crystal & symmetry & functional & average electron effective mass [m0] \\
\hline
orthorhombic AlGaSc$_4$N$_6$ & Amm2, no. 38 & TM & 0.31 \\
rhombohedral LuCsSeTe & R3m, no. 160 & DFT-LDA & 0.43 \\
CdPbBr6 & R-3 & HSE06 hybrid DFT & 0.39 \\
monoclinic ordered KLiTe$_{0.25}$Se$_{0.75}$ & Pm, no. 6 & DFT (PBEsol) & 0.26 \\